Task: estimate the r²SCAN+U result for Cs2MnV2O6Br2 in Cmm2.
Answer: elastic constant C11 68.4 GPa, elastic constant C12 32.2 GPa, elastic constant C13 14.9 GPa, elastic constant C22 89.4 GPa, elastic constant C23 29.2 GPa and elastic constant C33 19.5 GPa